Computed values

r²SCAN+U run on LiV2O5 (Cmc21) finished: magnetization M = 0.00 μB/atom
r2SCAN meta-GGA run on wurtsalt ZnZrN2 (P3m1) finished: magnetization M = 0.00 μB/atom
r2SCAN meta-GGA run on trigonal Be7MgO8 (P3m1, trigonal) finished: magnetization M = 0.00 μB/atom
r²SCAN+rVV10 run on monoclinic SbTeSe (C2/m, monoclinic) finished: magnetization M = 0.00 μB/atom
r2SCAN meta-GGA run on monoclinic Hf8C3N2 (C2/m, monoclinic) finished: magnetization M = 0.00 μB/atom
r²SCAN+U run on hexagonal MoBO3 (P6_3/m, hexagonal) finished: magnetization M = 0.00 μB/atom
r2SCAN meta-GGA run on monoclinic dysprosium oxide (remark: 4f moments left out) finished: magnetization M = 0.00 μB/atom
r2SCAN meta-GGA run on rhombohedral TaHf3C2N2 (R-3m, rhombohedral) finished: magnetization M = 0.00 μB/atom
HSE06 hybrid DFT run on monoclinic In3O3F2 (C2/m, monoclinic) finished: magnetization M = 0.00 μB/atom
HSE06 hybrid DFT run on cubic BaSnO3 (Pm-3m) finished: magnetization M = 0.00 μB/atom
HSE06 hybrid DFT run on tetragonal MgLa2B2O7 (P-42_1m, tetragonal) finished: magnetization M = 0.00 μB/atom
r2SCAN meta-GGA run on tetragonal BeZnTe2 (I-42d, tetragonal) finished: magnetization M = 0.00 μB/atom
HSE06+D3 run on NaLiTe (P4/nmm) finished: magnetization M = 0.00 μB/atom
r2SCAN meta-GGA run on Mg2MnTi3O8 (P213) finished: magnetization M = 0.00 μB/atom
HSE06 hybrid DFT run on monoclinic SiTe2O8 (C2, monoclinic) finished: magnetization M = 0.00 μB/atom
optB86b-vdW run on triclinic Ge5Si3S16 (P1, triclinic) finished: magnetization M = 0.00 μB/atom